4H-SiC (P63mc), interstitial N
functional: DD-RSH-CAM
shortest N–C separation, defect charge +2: 1.26 Å
shortest N–C separation, defect charge +1: 1.32 Å
shortest N–C separation, defect charge 0: 1.37 Å
shortest N–C separation, defect charge -1: 1.43 Å